Task: estimate the PBEsol ΔSCF on r2SCAN+rVV10 geometries result for a surface Hf atom (bonded to 6 O, and to N of the adsorbate; 1.0 Å below the adsorbate-free surface's top heavy atom) beside reacted Hf(NMe2)4 (turned into C8H25HfN4 (with H from the slab, on Hf and O)) on OH-terminated m-HfO<sub>2</sub>(001) (7.6 bridging OH nm⁻²) (adsorbed at an areal density of 0.95/nm²) (remark: its lab check passed, but had no case like this; other products may be lower; less sure for a transition metal in a compound).
Answer: binding energy offset of the hafnium 4f7/2 photoemission peak from the substrate's own peak 0.03 eV